DFT results

Crystal  Space group  System  Functional  Result
VWCoNiB2  #31  (011) facet, without spin polarization  r2SCAN  specific surface energy 3.8 J m-2
Li2LaInSe4  #121  -  DD-RSH-CAM with spin-orbit coupling  calculated energy band gap 2.6 eV
rock-salt silver monofluoride  #225  -  r2SCAN  elongation of the equilibrium crystal shape 1; equilibrium morphology flatness 1; weighted surface energy γ̄ (Wulff shape) 0.38 J m-2; formation energy ΔEf for a 5 nm crystallite -1.104 eV per atom; Wulff crystal sphericity 0.97
Y2ZnSe4  #63  -  G0W0 with spin-orbit coupling  calculated energy band gap 2.7 eV
Sc7Ge2S6  #225  -  r2SCAN  incompressibility 84 GPa
La3GaO6  #36  -  HSE06  calculated energy band gap 5.5 eV
Na2Sn3O7  #2  -  r2SCAN+rVV10  net magnetization 0.0 Bohr magnetons per atom
MnZrN2  #62  -  HSE06  mean atomic volume 13 Å^3/atom
Ba2InBi2F  #19  -  r2SCAN+rVV10  mean atomic volume 33 Å^3/atom
Cs5Cd4As2Te2I3  #123  -  r2SCAN  incompressibility 18 GPa
Zr2Fe3Co  R-3m  -  r2SCAN  maximum local moment m_max 2.59 μB; magnetic polarization J 0.92 T; abs((N_↑ − N_↓)/(N_↑ + N_↓)) at EF 7 %; energy change from FM to the most stable non-FM ordering 95 meV per magnetic atom
GaCr8Te16  P-3m1  -  r2SCAN+rVV10  mean atomic volume 26 Å^3/atom